Computed values

With HSE, we obtain for CuNiYLa (No. 38) (remark: doubtful: it includes the strain energy of another functional's geometry) a formation energy from the elements of -0.3 eV/atom.